First-principles data

With RPBE, we obtain for the (001) surface of PbBi (space group Fm-3m) (16.0 Å film) a calculated energy gap of 0.00 eV.
With rev-vdW-DF2, we obtain for a two-dimensional crystal of MgIn₂Se₄ (magnesium indium selenide) (space group R3̄m, #166) (1 monolayer) a calculated energy gap of 0.70 eV.
With HSEsol, we obtain for AsPV₂O₈ (space group Amm2, #38) (remark: doubtful: the step to a band edge, which was taken from another method's bands, may not hold here) a calculated energy gap of 2.81 eV.
With LDA, we obtain for a two-dimensional crystal of TaFeSe₄ (space group Cm, #8) (N = 4 layers) (remark: doubtful) a calculated energy gap of 0.00 eV.
Calculations on the Mo₂Nb (010) surface (space group Fmmm, #69) (4.5 Å slab) with PBEsol yield a calculated energy gap of 0.00 eV.
With PBE0@PBE, we obtain for the SiGe (100) surface (space group I4̄m2, #119) (hydrogen-terminated film, 3.9 Å thick) a calculated energy gap of 3.46 eV. Measurements on Si0.5Ge0.5 (alloy, amorphous) find an optical gap of 1.43 eV (film, hydrogenated a-Si,Ge:H, about 50 at.% Ge, magnetron sputtered, Tauc plot).
Calculations on the Ni₂FeTi₂Zr (010) surface (space group P2₁/m, #11) (8.2 Å slab) with PBEsol (remark: doubtful) yield a calculated energy gap of 0.00 eV.
Calculations on a two-dimensional crystal of W₂S₃Te (space group Pmn2₁, #31) (N = 2 layers) with LDA yield a calculated energy gap of 0.65 eV.